Computed values

According to RPBE, phosphorus diffusion in the Ru lattice (remark: the same calculation in r2SCAN missed its lab check) has a migration barrier of the P_Ru–V_Ru complex of 1.18 eV and a migration barrier of the P interstitial or interstitialcy of 0.95 eV.